Formula	System	Theory	Remark	Favoured charge state with the Fermi level at the valence band edge of monoclinic HfO<sub>2</sub> [e]	Stable charge with the Fermi level at the CBM of monoclinic HfO<sub>2</sub> [e]
near-interface V_O, monoclinic HfO<sub>2</sub>(001) on amorphous SiO<sub>2</sub>	1.5 Å inside the m-HfO<sub>2</sub> layer, measured from interface 1	HSE	one site in one model; shallow levels aren't counted	2	-1